Pb₂Ga₂Ba₃ in Immm by r2SCAN → imaginary part of the dielectric constant due to interband transitions at 3 eV 12, imaginary part of the dielectric constant due to interband transitions at 5 eV 5.4
NaYCu2Sb2 in P-3m1 by r2SCAN → imaginary part of the dielectric constant due to interband transitions at 0.5 eV 1.1, imaginary part of the dielectric constant due to interband transitions at 0.75 eV 0.38, imaginary part of the dielectric constant due to interband transitions at 1 eV 3.8, imaginary part of the dielectric constant due to interband transitions at 1.25 eV 6.9, imaginary part of the dielectric constant due to interband transitions at 1.5 eV 10, imaginary part of the dielectric constant due to interband transitions at 2 eV 17
ordered Mg₄In₀.₅Ga₂.₅ in I-4 by r2SCAN → imaginary part of the dielectric constant due to interband transitions at 0.5 eV 207, imaginary part of the dielectric constant due to interband transitions at 0.75 eV 120, imaginary part of the dielectric constant due to interband transitions at 1 eV 78, imaginary part of the dielectric constant due to interband transitions at 1.25 eV 55, imaginary part of the dielectric constant due to interband transitions at 1.5 eV 40, imaginary part of the dielectric constant due to interband transitions at 2 eV 19
BiPd₃Ca₂ in R-3m by r2SCAN → imaginary part of the dielectric constant due to interband transitions at 0.5 eV 65, imaginary part of the dielectric constant due to interband transitions at 0.75 eV 50, imaginary part of the dielectric constant due to interband transitions at 1 eV 42, imaginary part of the dielectric constant due to interband transitions at 1.25 eV 23, imaginary part of the dielectric constant due to interband transitions at 1.5 eV 14, imaginary part of the dielectric constant due to interband transitions at 2 eV 12
PdGa4Al in I4/mcm by r2SCAN → imaginary part of the dielectric constant due to interband transitions at 3 eV 18, imaginary part of the dielectric constant due to interband transitions at 5 eV 5.7
SrP₃ in C2/m by r2SCAN → imaginary part of the dielectric constant due to interband transitions at 3 eV 9.2, imaginary part of the dielectric constant due to interband transitions at 5 eV 12
PdNiLa₂ in P2₁/m by r2SCAN → imaginary part of the dielectric constant due to interband transitions at 0.5 eV 39, imaginary part of the dielectric constant due to interband transitions at 0.75 eV 25, imaginary part of the dielectric constant due to interband transitions at 1 eV 18, imaginary part of the dielectric constant due to interband transitions at 1.25 eV 19, imaginary part of the dielectric constant due to interband transitions at 1.5 eV 21, imaginary part of the dielectric constant due to interband transitions at 2 eV 20
AgZr₃O in Cmcm by r2SCAN → imaginary part of the dielectric constant due to interband transitions at 3 eV 11, imaginary part of the dielectric constant due to interband transitions at 5 eV 6.7